| crystal | symmetry | method | formation energy from the elements [eV per atom] |
|---|---|---|---|
| Al$_4$BaO$_9$Sr$_2$ | R-3m, No. 166 | DFT (r2SCAN) | -3.1 |
| ordered Hf$_{0.5}$Zr$_{0.5}$RhSb | R3m, No. 160 | PET-MAD-S 1.6+D3(BJ) (machine-learned potential) | -1.1 |